DFT results

crystal  space group  case  functional  remark  result
MoVSe4  P-6m2  -  HSE06+D3(BJ)  -  theoretical band gap 0.40 eV
SrSeO4  I41/amd  -  PBEsol  without LO-TO splitting  highest zone-center phonon frequency 858 cm⁻¹
YTlSSe  P-6m2  -  N12  doubtful: it includes the strain energy of another functional's geometry  formation energy -1.31 eV per atom
Ca2ZnCd3Ga2Al2  C2  -  WC  -  volume 21.0 Å³ per atom
lutetium indium gallium nitride Lu2InGaN4  Amm2  -  LDA  -  mean electron effective mass 0.24 electron masses
YTeH  P-6m2  -  MS-PBEl  -  volume 19.7 Å³ per atom
Hg2SnSiBi4  I-4  -  LDA  -  density of states within about 0.2 eV of the Fermi level 0.179 states/eV per atom
ZrNbSn intermetallic  I4/mmm  biaxial ε_∥ = +2%, (110) plane  r2SCAN  -  lattice constant a 4.071 Å; lattice constant c 15.88 Å; density 7.645 g/cm³; mean distance to the nearest neighbour 2.883 Å; shortest distance from Sn to its first shell of neighbours 2.905 Å; longest distance from Sn to its first shell of neighbours 3.018 Å
calcium mercury phosphide Ca2HgP2  I4/mmm  -  PET-OMat-S (machine-learned potential)  -  volume 27.6 Å³ per atom
Ba4SiGeS4Se4  Pm  -  r2SCAN  -  shortest distance from Ba to its first shell of neighbours 3.191 Å; longest distance from Ba to its first shell of neighbours 4.129 Å
PbLa2TiO6  P21/c  -  r2SCAN  -  formation energy -3.07 eV per atom
gallium indium sulfide GaInS2  R3m  -  r2SCAN  -  theoretical smallest direct gap 1.511 eV